DFT results

NiTc₂O₈ [P3̄m1]
functional: r2SCAN+U+rVV10
valence-band effective DOS at 300 K: 4.1e+20 per cm³
valence-band separation Ev1 − Ev2 within the VBM spin channel: 0.00 eV
depth of the opposite-spin valence-band top below the VBM: 0.08 eV

LaMgFe2O6 [P1]
functional: r2SCAN+U
valence-band effective DOS at 300 K: 3.8e+19 per cm³
valence-band separation Ev1 − Ev2 within the VBM spin channel: 0.07 eV
depth of the opposite-spin valence-band top below the VBM: 0.19 eV